Ag<sub>2</sub>CuSn (Pmmn, No. 59) was studied in PET-OMat-S (machine-learned potential) (remark: without LO-TO splitting), where its highest zone-center phonon frequency equals 155 cm⁻¹. Within DFT-PBEsol, a (10-10) film of Co2Ni2Cu (about 8 Å thick (on the ordered crystal's own axes), with Pd for the outermost Ni) is found to have a density of states within about 0.2 eV of the Fermi level of 1.014 states/eV per atom, a spin polarisation near the Fermi level of -64.76 % and a largest spin moment on one atom of 1.922 μB. Within PBEsol+D3(BJ), a neutral Cs vacancy (site 2 of 2) in Cs2Na3LiAs2 (Pm) (32-atom cell) is found to have a calculated widest gap near the Fermi level of 0.331 eV and a calculated gap between filled and empty levels of 0.000 eV. Ge substituting for Si (Ge<sub>Si</sub>) (next to 5 Si, 4 V and 1 W) in TaV<sub>2</sub>W<sub>2</sub>Si<sub>10</sub> (I4/mmm, No. 139) (x_Ge = 10%) was studied in DFT-PBEsol, where its density of states within about 0.4 eV of the Fermi level equals 0.284 states/eV per atom. Within MS0, a (010) film of AgIn5 (about 13 Å thick, with Ga for the outermost In) is found to have a calculated band gap of 0.00 eV. The neutral O interstitial (O<sub>i</sub>) in Cu<sub>4</sub>BiP<sub>10</sub> (R3m, No. 160) (30-atom host supercell, chemical potentials taken from the elemental phases) was studied in SevenNet-l3i5 (machine-learned potential), where its formation energy equals -1.39 eV. Within DFT-PBEsol, SmNi₂B₂C(100) surface (I4/mmm) (7.2 Å film) is found to have a mean distance to the nearest neighbour of 1.832 Å, a distance between the film's outermost nuclei of 5.591 Å and a shortest distance between two atoms of 1.453 Å. Within DFT-PBEsol, a (001)-oriented surface of ordered Zr<sub>0.5</sub>Ti<sub>0.5</sub>N (I4<sub>1</sub>/amd, No. 141) (d<sub>slab</sub> = 4.4 Å) is found to have a density of states within about 0.2 eV of the Fermi level of 0.546 states/eV per atom. A (010)-oriented surface of MgBeCd<sub>2</sub>Te<sub>4</sub> (Cm, No. 8) (d<sub>slab</sub> = 11.0 Å) was studied in r²SCAN+rVV10, where its ionization potential equals 5.63 eV. Within evGW@r²SCAN, a neutral Cd-on-Zn antisite (site 1 of 2) in MgCdZn2Te4 (R3m) (32-atom cell) is found to have a calculated widest gap near the Fermi level of 2.265 eV and a calculated gap between filled and empty levels of 2.265 eV. A (110) film of Pd<sub>3</sub>Te (around 14 angstroms thick, outermost palladium swapped out for zirconium) was studied in DFT-HSE06 (remark: doubtful: the cells may differ in a second way, such as a distortion that only some of them made, so their differences needn't come from the stated change), where its density of states within about 0.2 eV of the Fermi level equals 0.371 states/eV per atom. Within DFT-PBEsol, LiMgInO<sub>3</sub> (Imm2, No. 44) is found to have a shear modulus (Hill average) of 82.59 GPa, a Young's modulus (Hill average) of 205.3 GPa, a Poisson's ratio (Hill average) of 0.243, a longitudinal speed of sound in a polycrystal of 6.816 km/s and a transverse speed of sound in a polycrystal of 3.970 km/s. The neutral B interstitial (B<sub>i</sub>) in ScHfN<sub>2</sub> (P6<sub>3</sub>/mmc, No. 194) (32-atom host supercell, chemical potentials taken from the elemental phases) was studied in r²SCAN+SOC (remark: doubtful: it includes the strain energy of another functional's geometry), where its formation energy equals 3.77 eV. A (100)-oriented surface of CuIn<sub>2</sub>AsTe<sub>2</sub> (I-4m2, No. 119) (d<sub>slab</sub> = 4.4 Å) was studied in DFT-PBEsol, where its electron affinity equals 4.01 eV. Within DFT-HSE06, the (10-10) surface of Sr6SiSn2 (P-62m) (22.4 Å film) (remark: doubtful: it includes the strain energy of another functional's geometry) is found to have a surface energy of 0.60 J/m². Al substituting for Ge (AlGe) (site 2 of 2) in Ge<sub>2</sub>Sb<sub>4</sub>S<sub>3</sub>Te<sub>5</sub> (Cm, No. 8) (on 1 of 6 sublattice sites) was studied in r²SCAN+rVV10, where its lattice constant a equals 7.192 Å, its lattice constant b equals 4.133 Å, its lattice constant c equals 26.53 Å, its mean distance from the doped site to its 6 nearest neighbours equals 2.661 Å and its change in volume per atom equals 0.223 %. Within PBEsol+D3(BJ), As<sub>3</sub>PTe<sub>6</sub> (Cm, No. 8) is found to have a calculated band gap of 0.00 eV. Within DFT-PBEsol, CaMgY<sub>2</sub>O<sub>8</sub> (Cm, No. 8) is found to have a calculated band gap of 0.00 eV. ScGa2AlN4 (Ama2) was studied in DFT-HSE06, where its median energy of the optical transitions equals 8.317 eV. Within DFT (LDA), a (110)-oriented surface of MgPt<sub>2</sub>Al (P4/mmm, No. 123) (d<sub>slab</sub> = 10.2 Å) is found to have a work function of 4.69 eV. A (100)-oriented surface of TaAsO<sub>5</sub> (P4/n, No. 85) (d<sub>slab</sub> = 10.0 Å) was studied in r²SCAN+D3(BJ), where its calculated band gap equals 2.82 eV. Cr substituting for Mo in gamma-MoC (P-6m2) (1 in 18) was studied in DFT-PBEsol, where its substitution energy equals 0.65 eV. A (101)-oriented surface of Ba<sub>3</sub>Y<sub>2</sub>O<sub>6</sub> (I4/mmm, No. 139) (d<sub>slab</sub> = 12.8 Å) was studied in DFT (LDA), where its electron affinity equals 1.12 eV. Zn substituting for In in delafossite AgInO2 (R-3m) (1 in 7) was studied in SCAN+rVV10 (remark: doubtful), where its net spin moment of the cell equals 1 μB. A sheet of FeTaTe3 (P21/m) (1 layer) was studied in rev-vdW-DF2, where its mean distance to the nearest neighbour equals 2.669 Å, its height between the outermost atoms equals 4.633 Å, its lattice constant a equals 3.430 Å and its lattice constant b equals 10.28 Å. In2Ga2AsSb3 (P3m1) was studied in DFT-PBEsol, where its bulk modulus equals 48 GPa. A neutral Zn monovacancy (VZn) (5-fold site) in SrZn<sub>3</sub>Ga (I4mm, No. 107) (25 atoms per supercell) was studied in HISS, where its density of states within about 0.4 eV of the Fermi level equals 0.363 states/eV per atom. Sc<sub>8</sub>Ta (I4/mmm, No. 139) was studied in SOGGA, where its calculated band gap equals 0.00 eV. Within DFT-r2SCAN, Sc<sub>7</sub>CBr<sub>12</sub> (R3, No. 146) is found to have a lattice constant a of 13.76 Å and a lattice constant c of 9.239 Å. When it is measured, a = 13.628, c = 9.203 Å (single crystal, X-ray diffraction). Within r²SCAN+rVV10, Hf<sub>2</sub>Mo<sub>2</sub>C<sub>3</sub> (C2/m, No. 12) is found to have a volume of 12.6 Å³ per atom. A neutral Nb vacancy in HfTa2Nb2C5 (R-3m) (40-atom cell) was studied in DFT-PBEsol, where its density of states within about 0.4 eV of the Fermi level equals 0.294 states/eV per atom. Within DFT-HSE06, Mg substituting for In (site 2 of 5) in In5GaP3As3 (Pm) (1 in 10) (remark: doubtful) is found to have a calculated widest gap near the Fermi level of 0.799 eV, a net spin moment of the cell of 0.000 μB and a largest spin moment on one atom of 0.000 μB.